RbNa2HfCl8 (space group P2/m) by r²SCAN+rVV10 → volume 27.6 Å³ per atom
Mg4Sn4Sr3 (space group No. 71) by DFT-r2SCAN → volume 28.4 Å³ per atom
MnMo2O8 (space group No. 2) by r²SCAN+U+rVV10 → volume 12.6 Å³ per atom
Co7Hf3Mn2 (space group No. 166) by DFT-r2SCAN → volume 13.6 Å³ per atom
Rh4Sn4Sr3 (space group No. 217) by DFT-r2SCAN → volume 24.2 Å³ per atom
Ac2NpO5 (space group C2/c) by r²SCAN+U → volume 17.8 Å³ per atom
Cu2Pd2Pt3 (space group No. 12) by DFT-r2SCAN → volume 14.3 Å³ per atom
Fe4Ga3GeRu8 (space group No. 166) by DFT-r2SCAN → volume 13.2 Å³ per atom
Ga4GeSb2Se (space group No. 121) by r²SCAN+rVV10 → volume 26.0 Å³ per atom
FePt12Ti3 (space group No. 123) by DFT-r2SCAN → volume 15.0 Å³ per atom
ClI7Pu3 (space group No. 156) by r²SCAN+rVV10 → volume 42.5 Å³ per atom
CTi2 (space group No. 164) by DFT-r2SCAN → volume 13.3 Å³ per atom
Sc4Ni3Pt2 (space group C2/m) by DFT-r2SCAN → volume 16.2 Å³ per atom
Ag2Al2Ga4Mg3 (space group No. 164) by DFT-r2SCAN → volume 18.8 Å³ per atom
C11H12ClN3O (space group No. 2) by r²SCAN+rVV10 → volume 9.2 Å³ per atom
Bi3Rb3S8Sn (space group No. 166) by r²SCAN+rVV10 → volume 29.4 Å³ per atom
Ti3InGa2 (space group P4/mmm) by DFT-r2SCAN → volume 16.6 Å³ per atom
Ca2Mg2Cu (space group Ibam) by DFT-r2SCAN → volume 26.7 Å³ per atom
CNS2Zr4 (space group No. 164) by DFT-r2SCAN → volume 15.2 Å³ per atom
AgCa2Ge3Zn4 (space group No. 115) by DFT-r2SCAN → volume 19.0 Å³ per atom
Br3Cs6O (space group No. 167) by r²SCAN+rVV10 → volume 45.0 Å³ per atom
Cl2Cs2I4U (space group No. 12) by r²SCAN+U → volume 43.8 Å³ per atom
Cu3Pt3Te8 (space group No. 166) by r²SCAN+rVV10 → volume 24.4 Å³ per atom
ordered CaMgGe0.5Si0.5 (space group No. 187) by DFT-r2SCAN → volume 23.1 Å³ per atom
C28H30MnN4O8 (space group No. 2) by r²SCAN+rVV10 → volume 9.2 Å³ per atom
Co4Ni3 (space group No. 176) by DFT-r2SCAN → volume 10.6 Å³ per atom
Be2Sn2AsP3 (space group C2) by DFT-r2SCAN → volume 20.4 Å³ per atom
Ba2LaMoO6 (space group C2/m) by r²SCAN+U → volume 16.0 Å³ per atom
Mn2RhSc3Si3 (space group No. 38) by DFT-r2SCAN → volume 16.3 Å³ per atom
Au4Ca5Ge (space group No. 123) by DFT-r2SCAN → volume 23.5 Å³ per atom
Al2CrRh (space group No. 225) by DFT-r2SCAN → volume 13.7 Å³ per atom
CaO6PtSr3 (space group No. 167) by DFT-r2SCAN → volume 14.3 Å³ per atom